Within r2SCAN+rVV10, a bilayer of GaSe-type Ga2SSe (S-Ga-Ga-Se from the bottom) on SnS2 with its upper layer shifted 5/6 of the cell's long diagonal from AbC CaaC stacking (stacking letters from the bottom up, uppercase anions and lowercase cations, common strained lattice, AbC AbbA at a shift of 1/3) (remark: not checked against measurements) is found to have an energy relative to AbC AbbA stacking of 44.39 meV per unit cell, an interlayer distance between facing atomic planes of 3.511 Å and an electrostatic potential of the top vacuum region relative to the bottom one of 236.3 mV.